DFT results

Q: What does WC give for orthorhombic BiCoCuIn(110) (space group Pmc2<sub>1</sub>) (6.4 Å thick)?
A: The density of states within about 0.2 eV of the Fermi level is 0.826 states/eV per atom, the spin polarisation near the Fermi level is -48.36 % and the largest spin moment on one atom is 1.147 μB.

Task: estimate the r2SCAN+rVV10 result for orthorhombic Co<sub>2</sub>Ga<sub>5</sub>La(100) (space group Immm) (4.0 Å thick).
Answer: density of states within about 0.2 eV of the Fermi level 0.648 states/eV per atom

Q: What does PBEsol give for the (10-10) surface of CoPtCu4 (space group P-3m1) (6.7 Å film)?
A: The density of states within about 0.2 eV of the Fermi level is 0.739 states/eV per atom, the spin polarisation near the Fermi level is -39.54 % and the largest spin moment on one atom is 1.715 μB.

Task: estimate the PBEsol result for FeIn2S4 (space group I-42m).
Answer: density of states within about 0.2 eV of the Fermi level 0.331 states/eV per atom, spin polarisation near the Fermi level -99.93 %, shear modulus (Hill average) 17.78 GPa, Young's modulus (Hill average) 45.09 GPa, elastic constant C11 45.41 GPa and elastic constant C12 26.71 GPa

Q: What does HISS give for orthorhombic AgLa<sub>2</sub>Mg<sub>4</sub>Pt(010) (space group Amm2) (4.4 Å thick)?
A: The density of states within about 0.2 eV of the Fermi level is 0.611 states/eV per atom.

Q: What does r2SCAN+rVV10 give for tetragonal NiPt<sub>8</sub> (space group I4/mmm)?
A: The density of states within about 0.2 eV of the Fermi level is 1.306 states/eV per atom, the spin polarisation near the Fermi level is -34.02 % and the largest spin moment on one atom is 1.127 μB.

Q: What does vdW-DF3-opt1 give for tetragonal In<sub>2</sub>La<sub>3</sub>Zn (space group P4/mmm)?
A: The density of states within about 0.2 eV of the Fermi level is 0.927 states/eV per atom.

Task: estimate the r2SCAN result for the (0001) surface of Au2In3 (space group P63/mmc) (19.9 Å film) (remark: doubtful).
Answer: density of states within about 0.2 eV of the Fermi level 0.415 states/eV per atom

Q: What does HSE06 give for monoclinic Al<sub>2</sub>Pt<sub>8</sub>Rh(001) (space group C2/m) (5.9 Å thick)?
A: The density of states within about 0.2 eV of the Fermi level is 0.550 states/eV per atom.

Task: estimate the r2SCAN+SOC result for tetragonal As<sub>2</sub>Ta(101) (space group I4/mmm) (9.5 Å thick) (remark: doubtful).
Answer: density of states within about 0.2 eV of the Fermi level 0.395 states/eV per atom

Q: What does PBEsol give for tetragonal Ba<sub>3</sub>Mg<sub>2</sub>(110) (space group P4/mmm) (9.1 Å thick)?
A: The density of states within about 0.2 eV of the Fermi level is 1.373 states/eV per atom.

Q: What does PBEsol give for ε-NNi<sub>3</sub>(11-20) (11.4 Å thick)?
A: The density of states within about 0.2 eV of the Fermi level is 0.713 states/eV per atom.

Q: What does r2SCAN+SOC give for monoclinic Ag<sub>2</sub>In<sub>3</sub>Sn<sub>2</sub>(100) (space group C2/m) (8.3 Å thick) (remark: doubtful)?
A: The density of states within about 0.2 eV of the Fermi level is 0.366 states/eV per atom.

Q: What does PBEsol give for tetragonal CaPZr (space group P4/nmm)?
A: The density of states within about 0.2 eV of the Fermi level is 0.354 states/eV per atom, the shear modulus (Hill average) is 45.46 GPa, the Young's modulus (Hill average) is 114.0 GPa, the elastic constant C11 is 132.8 GPa, the elastic constant C12 is 77.69 GPa and the elastic constant C13 is 36.79 GPa.

Q: What does HSE06 give for tetragonal PtRh<sub>2</sub>(001) (space group I4/mmm) (11.5 Å thick)?
A: The density of states within about 0.2 eV of the Fermi level is 1.158 states/eV per atom.

Q: What does LDA give for tetragonal AsPtSr (space group I4<sub>1</sub>md)?
A: The density of states within about 0.2 eV of the Fermi level is 0.397 states/eV per atom.